DFT results

formula; space group; method; result
LaTi2Pd2; Fmmm; DFT (r2SCAN); "density of electronic states g(E) within roughly 0.4 eV on either side of the Fermi level 0.971 states/eV per atom; largest normal-mode wavenumber at the simulation cell's Brillouin-zone center 283.9 cm⁻¹"
Au2SiS3; Cmc21; rVV10; formation energy per atom -0.37 eV atom⁻¹